A free-standing 2.91 nm thick (10-10) film of Cu2Al3 [P-3m1] (25 atomic layers, both faces Al-terminated, 300 K, current along [1-210], by projection on atomic spheres) was studied in DFT (r2SCAN), where its ballistic conductance projected onto layer 7 from the top (Al), normalised to the total equals 1.0 %, its G<sub>layer</sub>/G<sub>total</sub> (ballistic, layer 8 from the top, Al/Cu) equals 4.7 %, its G<sub>layer</sub>/G<sub>total</sub> (ballistic, layer 9 from the top, Al/Cu) equals 4.8 %, its ballistic conductance projected onto layer 10 from the top (Al), normalised to the total equals 1.1 %, its G<sub>layer</sub>/G<sub>total</sub> (ballistic, layer 11 from the top, Al/Cu) equals 4.8 % and its G<sub>layer</sub>/G<sub>total</sub> (ballistic, layer 12 from the top, Al/Cu) equals 4.8 %.
An O atom (of a hydroxyl; neighbours Zn at 2.01 Å (which has 5 O), Zn at 2.01 Å (4 O), Zn at 2.02 Å (4 O); H at 0.971 Å; 0.97 Å from the defect) at interstitial H (charge +1; as a hydroxyl; nearest metals Zn at 2.2 Å, Zn at 2.4 Å, Zn at 2.4 Å, Zn at 2.5 Å and Zn at 3.2 Å) in amorphous InGaZnO_x (In/Ga/Zn molar ratio 2/1/3) was studied in DFT (r2SCAN) (remark: such values missed their lab check; a learned potential made the glass; includes a lasting rearrangement of the glass), where its ¹⁷O QCC (C_Q) equals -5.40 MHz and its electric field gradient asymmetry parameter equals 0.25.
Within RPBE on r²SCAN geometries, Cd replacing Zr in ZrSi<sub>2</sub> [Cmcm] (remark: not checked against measurements) is found to have a Cd impurity formation energy, referenced to bulk Cd and bulk Zr of 4.54 eV.
a 6-layer MoS<sub>2</sub> slab with layer registry AbA BcB CaC AbA BcB AbA, anions in capitals (stacking notation starts at the bottom, capitals mark anions) was studied in HSE06 on r²SCAN+rVV10 geometries (remark: not checked against measurements), where its calculated band gap E<sub>g</sub> equals 1.38 eV.
Within DFT-PBEsol, the band of the Hf-O stretch of O bonded to Hf and Si (mixed with the symmetric Si-Cl stretch of Cl bonded to Si; skeletal bend at Si bonded to three Cl and O; one mode per cell) at the reacting site after the step Hf-O-H* + SiCl4 → Hf-O-SiCl3* + HCl (earlier: HfCl4 binds at O-H and loses Cl as HCl, then H2O replaces the grafted group's Cl with OH, releasing HCl (three times)) on α-cristobalite SiO2(101) with 4.9 single silanols per nm² (1.6 nm² cell) (remark: not checked against measurements; another conformer than in r2SCAN+rVV10; a dipole slope is far from the other methods'; the product may have lower forms) is found to have an out-of-plane IR intensity per cell of 0.2 km/mol.
Within rev-vdW-DF2, TaI<sub>5</sub> adsorbed on an aluminum-terminated Al<sub>3</sub>Ta(110) slab precovered with 5.7 iodine atoms per nm² (cell cross-section 1.4 nm^2) (remark: this method missed its lab check on clean surfaces; an adsorbed state may be short-lived; it binds differently on the clean surface) is found to have an adsorption energy difference from the bare surface (positive if weaker) of 2.00 eV.
Within r²SCAN on HSE06 geometries, the complex formed by N replacing O and Nb replacing Hf in monoclinic HfO<sub>2</sub> (charge +1, spin 1/2, on the O site with 3 Hf at a mean 2.08 Å, about C1 symmetry, nucleus: O with 3 Hf at 2.17 to 2.27 Å and 1 Nb at 2.20 Å, 2.85 Å from the atom with the most spin) (remark: this charge is never the stable one) is found to have a ¹⁷O C<sub>Q</sub> of -1.65 MHz and a spin density integrated over the atom's Voronoi cell of 0.024 electrons.
antipolar orthorhombic Pbca HfO<sub>2</sub> with a cerium cation fraction of 12.5% (in-plane lattice fixed to the polar phase's (001) plane at -2% biaxial strain, most stable orientation of this phase, one Hf<sub>28</sub>Ce<sub>4</sub>O<sub>64</sub> special quasirandom structure) was studied in r²SCAN+rVV10, where its mean net Bader charge of Ce equals 2.41 e, its mean net Bader charge of Hf equals 2.73 e and its mean net Bader charge of O equals -1.34 e.
Within G0W0@ωB97X-D3(BJ)//ωB97X-D3(BJ), gaseous Au(PH3) (name: (phosphine)gold) (remark: not checked against measurements) is found to have a binding energy of occupied level 7, counted from the highest, with levels of like energy grouped of 13.8 eV, a binding energy of occupied level 8, counted from the highest, with levels of like energy grouped of 14.9 eV and a binding energy of occupied level 9, counted from the highest, with levels of like energy grouped of 22.1 eV.
a free-standing (100) film of 6 cation layers cut from polar orthorhombic (Pca21) ZrO2 (polar axis c, 1×2 cell, bare, doped with 1 Sn for Zr per 51 Å² cell, dopants in the outermost cation layer) was studied in PBEsol on r²SCAN+rVV10 geometries (remark: the same calculation in r2SCAN+rVV10 missed its lab check; the doped film is only metastable; the doped film is only metastable with the dopants in the middle), where its segregation energy from the film's middle (negative if favorable) equals -0.324 eV per Sn.
The reaction Zn(NMe3)2* + 2 F* → Zn vacancy + ZnF2(NMe3)2(g) at a top Zn atom (originally bonded to 5 F) on ZnF2(110) (1.65 nm² cell) was studied in ωB97M-V//r²SCAN+rVV10 (remark: not checked against measurements; a state may be metastable), where its energy required for desorption of the etch product equals 3.15 eV.
Interstitial Li in WO<sub>3</sub> [P2<sub>1</sub>/c] was studied in hybrid DFT (HSE06) (remark: a lower state may be missing; a less sure level; the host's gap is unsure; this method missed its lab check), where its (+/0) level's depth below the conduction band minimum equals 0.14 eV.